First-principles data

Within ωB97M-V//r2SCAN+rVV10, SiMe3(OH) adsorbed on α-cristobalite SiO2(101) with 2.4 OSiMe3 and 2.4 OH per nm² (coverage 0.61 per nm², intact) (remark: not checked against measurements; distant slab atoms move, so it may depend on the cell's size; one of several forms of this termination) is found to have an adsorption energy E_ads (negative = exothermic) of -0.78 eV.